Computed values

Compound	Case	Theory	Remark	Harmonic vibrational frequency of the guest's 7th highest mode with the glass atoms frozen [cm^-1]	Harmonic vibrational frequency of the guest's 8th highest mode with the glass atoms frozen [cm^-1]
vitreous MgSiO3	one H2O molecule, at one cell's bottleneck, in a ring of 1 Mg, 4 Si and 5 O atoms, centred 1.8 Å from the nearest atom of the undisturbed glass, closest contact H to O 1.57 Å, at the transition state	r2SCAN+rVV10	a learned potential made the glass; bonds of the glass change; for the intact gas, which may also react with the glass; a lower path may be missing	490	420